First-principles data

[DFT-PBEsol] tetragonal ordered Hf0.5Ti0.5Te2 (P-4m2, #115): E_form = -0.41 eV per atom
[PBE+U] SrFeAlO4 (C2): E_form = -2.79 eV per atom